DFT results

Calculations on interstitial O atom in the vicinity of the a-SiO2/a-InGaZnO4 interface (interface 2, depth 3.0 Å into a-InGaZnO4, CN(In) = 1 and CN(O) = 1 for charge +1, CN(In) = 3 for charge -2) with HISS (remark: one site in one model; shallow levels aren't counted; includes a wider rearrangement of the stack; its depth differs with its charge) yield a stable charge with the Fermi level at the VBM of amorphous InGaZnO4 of 1 e and a stable charge with the Fermi level at the CBM of amorphous InGaZnO4 of -2 e.

With HISS, we obtain for defect complex of an oxygen vacancy and an added sulfur atom near the a-Al2O3/a-InGaZnO4 heterointerface (1.5 Å from interface 1 on the amorphous InGaZnO4 side) (remark: one site in one model; shallow levels aren't counted) a stable charge with the Fermi level at the VBM of amorphous InGaZnO4 of 2 e and a stable charge with the Fermi level at the CBM of amorphous InGaZnO4 of 0.00 e.

Calculations on near-interface oxygen vacancy in a-HfO2/a-InGaZnO4 (at a depth of 4.0 Å in amorphous InGaZnO4 from interface 1, 3-fold coordinated by Ga) with TASK (remark: one site in one model; shallow levels aren't counted; includes a wider rearrangement of the stack; a lower structure may be missing) yield a stable charge with the Fermi level at the VBM of amorphous InGaZnO4 of 2 e and a stable charge with the Fermi level at the CBM of amorphous InGaZnO4 of 0.00 e.